First-principles data

With HSE06, we obtain for a vacancy on the Ge site near the interface of SiO<sub>2</sub> and relaxed Si<sub>0.25</sub>Ge<sub>0.75</sub> (001) (in the Si<sub>0.25</sub>Ge<sub>0.75</sub>, 9.0 Å away from interface 2, site bonded to 3 germanium and 1 silicon atoms) (remark: one site in one model; one charge is only metastable; a nearby site is lower; a lower state of another sort isn't counted; not converged with the cell's size; this method missed its lab check) a thermodynamic charge transition level ε(+1/0) referenced to the Si<sub>0.25</sub>Ge<sub>0.75</sub> valence band maximum of -0.18 eV, a (+1/0) charge transition level below the CBM of Si<sub>0.25</sub>Ge<sub>0.75</sub> of 1.01 eV, an E(+1/0) − E<sub>V</sub>, with E<sub>V</sub> of amorphous SiO<sub>2</sub> of 4.18 eV and a (+1/0) charge transition level below the CBM of amorphous SiO<sub>2</sub> of 3.29 eV.